Simulation summary

amorphous GaZnO_x (Ga/Zn = 1/2), O atom (bonded to 2 Ga and 1 Zn; 2.92 Å from the defect) at interstitial H (charge -1; as H on metal; nearest metals Zn at 1.6 Å, Zn at 1.7 Å, Ga at 2.5 Å, Zn at 2.9 Å and Zn at 2.9 Å) / HSE06 on r²SCAN geometries (remark: such values missed their lab check; a learned potential made the glass; usually not the lowest form at this charge; includes a lasting rearrangement of the glass) / ¹⁷O QCC (C_Q): 5.58 MHz